- Si dangling bond (backed by two O and one Si) with added OH near the interface of SiO2 on Si(111), within non-crystalline SiO₂, 1.4 Å from interface no. 1: r²SCAN (remark: one site in one model; the site was built around H, so may be tight; a lower structure may be missing; not checked against measurements) passivation reaction energy (negative if exothermic) exchanging atoms with O2 molecules and H2 molecules (Fermi level at mid-gap of Si) -5.34 eV, passivation reaction energy (negative if exothermic) from H2O, releasing 1/2 H2 (Fermi level at mid-gap of Si) -2.85 eV
- N3≡Ga• + OH near the polar-face SiO₂/GaN interface, SiO₂/GaN interface 1, gallium-polar (0001) orientation of the GaN, 0.6 Å into the GaN: HISS (remark: one site in one model; the site was built around H, so may be tight; a lower structure may be missing; the passivant also bonds to other atoms; not checked against measurements) passivation reaction energy (negative if exothermic) exchanging atoms with O2 molecules and H2 molecules (Fermi level at mid-gap of GaN) -2.99 eV, passivation reaction energy (negative if exothermic) from H2O, releasing 1/2 H2 (Fermi level at mid-gap of GaN) -0.23 eV
- Ge dangling bond (backed by three Ge) with added OH near the Al₂O₃/Ge(001) interface, 0.3 Å deep in Ge, interface 1, top Al₂O₃/Ge(001) interface: HSE06 (remark: one site in one model; includes a wider rearrangement of the stack; the site was built around H, so may be tight; a lower structure may be missing; the passivant also bonds to other atoms; not checked against measurements) passivation reaction energy (negative if exothermic) exchanging atoms with O2 molecules and H2 molecules (Fermi level at mid-gap of Ge) -2.25 eV, passivation reaction energy (negative if exothermic) from H2O, releasing 1/2 H2 (Fermi level at mid-gap of Ge) 0.36 eV
- C dangling bond (backed by three Si) with added OH near the interface of Al2O3 on 4H-SiC(0001), d = 1.0 Å into 4H-SiC, interface 2: Al₂O₃/C-face 4H-SiC(000-1): HISS (remark: one site in one model; the site was built around H, so may be tight; a lower structure may be missing; includes a wider rearrangement of the stack; involves a charge that breaks a bond of the interface's own; its depth differs with its charge; not checked against measurements) passivation reaction energy (negative if exothermic) exchanging atoms with O2 molecules and H2 molecules (Fermi level at mid-gap of 4H-SiC) -4.20 eV, passivation reaction energy (negative if exothermic) from H2O, releasing 1/2 H2 (Fermi level at mid-gap of 4H-SiC) -1.44 eV